- oxygen on Co(0001), after 30 L of O2 at 400 K: BEEF-vdW (VASP, hop ceiling: 0.1) differential O adsorption energy at the final coverage -2.04 eV, mean ΔE_ads per adsorbed O atom -2.28 eV
- O2 on W(110) capped with one atomic layer of Mo at 1/4 ML O coverage: the mean of r2SCAN and BEEF-vdW O2 dissociation barrier 0.00 eV, dissociative chemisorption energy ΔE_diss of O2 -7.62 eV, electron work function prior to the arrival of O2 4.75 eV
- Σ3(112) copper grain boundary with carbon in interstice 1 and sulfur replacing the host atom at the tight site: PET-MAD (a learned potential) segregation energy normalised per defect -0.0100 eV, excess volume ΔV/A 1.59 Å
- chemisorbed oxygen on Ir/Tc(0001) capped with one monolayer of Tc (+7% strain): the mean of r2SCAN and BEEF-vdW adsorption energy ΔE_O at θ = 1/4 ML -4.11 eV, Φ(1/4 ML) − Φ(clean) 0.15 eV, energy to exchange the top two layers with adsorbed oxygen 0.66 eV per atom
- B_Si at the a-Ti0.62(Si,Ge)0.38/Si0.5Ge0.5 contact (sample 1, plane 4, site 2, neighbours: 2 Ge, 2 Si): r2SCAN (our DFT code, on VASP's structure, k points: 4) energy change on segregation from the bulk -0.15 eV, change in electron barrier height (ΔΦ_B,n) 0.634 eV
- P dopant occupying Si site 2 in plane 2 of an amorphous Ti0.50Si0.50 contact to Si (1 Ti and 4 Si nearest neighbors, sample 7): HSE06 + spin-orbit coupling energy change on segregation from the bulk -0.81 eV, change in electron barrier height (ΔΦ_B,n) -0.160 eV
- As for Si in plane 3 (site 4, with 4 Si as neighbours) at a contact of amorphous Ti0.50Si0.50 on Si, sample 15: r²SCAN volume expansion caused by the dopant 3.32 Å³, energy retained once the dopant has been removed 0.00060 eV, residual volume change after dopant removal (absolute value) 0.20 Å³
- H3Si–Cl bond activation via Al(SiH3) insertion: CCSD(T) (Psi4, basis: cc-pV(T+d)Z) E(separated reactants) − E(complex) 9.55 kJ mol⁻¹
- molecular H3Si-OH: ωB97M-V (PySCF) bond energy E(Si–O) 5.264 eV
- Li hopping along O-Si⁴⁺-O at a Si(001)/SiO2 interface, model B (around 30: Si-O-Si 153° and 157°) with charge +1: HSE06 defect formation energy relative to the atom in c-Si and an equally charged host -2.53 eV, energy change ΔE of the diffusion jump -0.150 eV, activation energy for migration 0.29 eV
- insertion of GeH(OH) into the H3Si–NH2 bond: MP2 (Psi4, basis: jun-cc-pV(Q+d)Z) E(separated reactants) − E(complex) 55.26 kJ mol⁻¹
- a (21-30) grain boundary in Ru with O in hole 1: r2SCAN (our DFT code, on a learned potential's structure, mesh ang: 48) segregation energy normalised per defect -2.17 eV
- chemisorbed oxygen on Zr/Ti(0001) capped with one monolayer of Ti (+2% strain): BEEF-vdW (Quantum ESPRESSO, free layers: 2, k points: 12, layers: 4) (remark: a layer is far from its own lattice) adsorption energy ΔE_O at θ = 1/4 ML -6.11 eV, oxygen adsorption energy for the coverage step from 1/4 to 1/2 ML -5.70 eV
- Cu Σ13(320) GB with interstitial S at site 1 and substitutional S at the large-volume site: r2SCAN (VASP, on a learned potential's structure, cutoff ev: 450, mesh ang: 32) segregation energy normalised per defect -1.10 eV
- As hopping along Se(for Si⁰)-Si³⁺-O at a Si(110)/SiO2 interface, model B (entry 27: Si-Si 2.42 Å, Si-O-Si 133°) at -1.2% strain: HSE06 activation energy for migration 2.57 eV
- oxygen on a monolayer of Al on Os(0001): the mean of r2SCAN and BEEF-vdW adsorption energy ΔE_O at θ = 1/4 ML -4.76 eV, perpendicular O vibrational frequency at 1/4 ML 476 1/cm, energy to exchange the top two layers with adsorbed oxygen 1.7 eV per atom